DFT results

Crystal & Symmetry & Theory & Excess enthalpy over a mechanical mixture of I4/mmm YRh$_2$B$_2$C and I4/mmm YCo$_2$B$_2$C [meV atom⁻¹] \\
\hline
tetragonal YCoRhB$_2$C & I$\bar{4}$m2 & RPA@r2SCAN & -2.861 \\